Calculated properties

Task: estimate the r2SCAN+rVV10 result for the reaction PCl3 → PCl2* + Cl* (opening one of the surface's Si-Ge bonds) on Cl/Si0.5Ge0.5(100)-(2×1) (two Cl per dimer, one on each atom) (lateral cell area: 1.22 nm²) (remark: one random arrangement of the alloy).
Answer: length of the new P-Ge bond in the product 2.46 Å and length of the new Cl-Si bond in the product 2.07 Å

Q: What does r2SCAN+rVV10 give for the reaction PH3(g) + H* → PH2* + H2(g) (exchange with a surface group; the two bonds swap partners) at a surface Ge atom on H-passivated Ge(001)-(2×1) (2.56 nm² slab cell)?
A: The length of the new P-Ge bond in the product is 2.34 Å.